DFT results

r²SCAN run on MoEu2KO6 in C2/m finished: average Bader volume per K atom = 17.9 Å³, average Bader volume per Eu atom = 16.5 Å³, average Bader volume per Mo atom = 10.0 Å³, average Bader volume per O atom = 14.8 Å³
r2SCAN with HSE06 band edges run on anatase titanium dioxide in I41/amd, K at an interstitial site, optimal growth conditions for forming the defect finished: defect formation energy with EF halfway between the VBM and CBM = 2.94 eV
r2SCAN + SOC run on Cu2Pd9Co in P4/mmm finished: MAE per unit volume = 0.44 MJ/m³, magnetic anisotropy energy (MAE) = 0.47 meV per magnetic atom, anisotropy field = 3.8 T, κ (magnetic hardness) = 2.58, theoretical maximum energy product = 17 kJ/m³
r2SCAN + SOC run on wurtz-kesterite SnZnLi2Se4 finished: intrinsic σ/τ along the most conductive axis at 900 K = 2.9e-05 ×10¹⁸ per Ω m s, second-largest principal value of intrinsic σ/τ at 900 K = 2.3e-05 ×10¹⁸ per Ω m s, σ/τ (no doping, third principal direction, T = 900 K) = 1.6e-05 ×10¹⁸ per Ω m s
r2SCAN + SOC run on Li2La2Si3 in Cmcm, holes (remark: The undoped crystal's own electrons and holes change the coefficient by 10 μV/K or more up to 10²⁰ per cm³ at 300 K, up to 10²¹ at 600 K and up to 10²¹ at 900 K, and the second set's often at heavier doping and lower temperature too. Those values, of which some even have their sign reversed, hang on the overlap, and on giving electrons and holes the same relaxation time. r2SCAN can close a real gap) finished: Seebeck coefficient at 600 K and a carrier concentration of 1e+19 cm⁻³ = -14 uV/K, Seebeck coefficient at 600 K and a carrier concentration of 1e+20 cm⁻³ = -8 uV/K
r²SCAN run on AuNb2Hf in P4mm finished: Vzz at the Hf nucleus = 6.08 ×10²¹ V/m², size of the Hf NMR quadrupolar coupling CQ = 496 MHz, frequency of the uppermost Hf NQR line = 106 MHz, Vzz at the Au nucleus = -21.5 ×10²¹ V/m², gold electric field gradient (EFG) asymmetry parameter = 0.00
r2SCAN + SOC run on NiCoMg in Imma finished: orbital moment of Co for a-axis magnetisation = 0.085 μB, orbital moment of Ni for a-axis magnetisation = 0.040 μB
r²SCAN run on Al2BaSb2O7 in R32 finished: r.m.s. amplitude of thermal vibration of Ba along the c-axis at T = 298 K = 0.102 Å, root mean square atomic displacement (Ba, ⊥ c, 298 K) = 0.113 Å, r.m.s. amplitude of thermal vibration of Al along the c-axis at T = 298 K = 0.102 Å, root mean square atomic displacement (Al, ⊥ c, 298 K) = 0.087 Å, r.m.s. amplitude of thermal vibration of Sb along the c-axis at T = 298 K = 0.096 Å, root mean square atomic displacement (Sb, ⊥ c, 298 K) = 0.096 Å
r2SCAN + SOC run on Ni2CoV3 in P4/mmm finished: MAE per unit volume = 0.15 MJ/m³, magnetic anisotropy energy (MAE) = 0.065 meV per magnetic atom
r2SCAN + SOC run on MnRhPdIn in I-4m2 finished: mL(Mn) with spins along the c direction = 0.019 μB, orbital moment of Mn for a-axis magnetisation = 0.017 μB
r2SCAN with HSE06 band edges run on Pb4ZrTi3O12 in I4mm, Ti on Zr's site, in the growth that favours it most (remark: further charges may be stable; Its formation energy is below zero at every Fermi level, so either the crystal takes up this defect in bulk, or a competing phase that would limit it isn't listed) finished: defect formation energy with EF halfway between the VBM and CBM = -0.26 eV
r2SCAN + SOC run on Ni9YCa2 in R-3m finished: mL(Y) with spins along the c direction = -0.004 μB